| crystal | space group | system | theory | remark | result |
|---|---|---|---|---|---|
| ordered Ba0.5Sr0.5C2 | Cm | 1/1 SL | PET-OMat-S+D3(BJ) (machine-learned potential) | - | θD^el 214.6 K |
| full-Heusler Fe2TiSi | - | - | SCAN+rVV10 | doubtful: it includes the strain energy of another functional's geometry | formation enthalpy -0.68 eV per atom |
| CaLaTeSe | P4mm | 4/4 SL | MVS | - | density of states within about 0.4 eV of the Fermi energy 0.396 states/eV per atom |
| RhAl2Cu2 | P4/m | 1/1 SL | MACE-MPA-0 (machine-learned potential) | doubtful: it relaxed to a cell whose proportions differ from the given one's by over 8% | formation enthalpy -0.45 eV per atom |
| Zr2NbVC2N2 | Pmm2 | 1 + 1 superlattice | SevenNet-0 (machine-learned potential) | - | θD^el 576.9 K |
| SnZnS2 | - | sheet, two layers, turned 180°, S over S | r²SCAN+rVV10 | - | density of states within about 0.2 eV of the Fermi energy 0.208 states/eV per atom; interlayer binding energy of the bilayer 0.337 J m⁻² |
| Ti6SnPb | F4_132 | 2/2 SL | HSE03 | - | volume per atom 18.1 Å³ per atom |
| K6OSe2 | P-3m1 | - | mBJ | - | optical absorption threshold at 10 per micron 5.128 eV; R(589 nm) 7.593 %; n(589 nm) 1.761; extinction coefficient κ (λ = 589 nm) 0.000; n(193 nm) 2.487; extinction coefficient κ (λ = 193 nm) 1.426 |
| HfV3 | P4/nmm | - | r2SCAN | - | formation enthalpy 0.08 eV per atom |
| TaOF2 | P4/mmm | - | PBEsol | - | volume per atom 15.9 Å³ per atom |
| Mn2SSe2 | - | two-dimensional structure, bilayer, 0° twist, Se atop S | r2SCAN | - | work function Φ 5.66 eV |
| Pb2Bi2S5 | - | two-dimensional structure, double layer, interlayer rotation 180°, S over a subsurface S site | r2SCAN | - | VBM depth below vacuum 6.28 eV |